DFT results

Compound & Case & Functional & Remark & Weakening of adsorption relative to the clean surface (positive if weaker) [eV] \\
\hline
NH$_2$NH adsorbed on the (10$\bar{1}$5) surface of Ru precovered with 1.2 chd per nm² & 1.69 nm² cell, chd: 1,3-cyclohexadiene & RPBE//rev-vdW-DF2 & the same calculation in rev-vdW-DF2 missed its lab check on clean surfaces; the clean surface was searched harder than the layer; the clean surface's cell may differ in width & 0.17 \\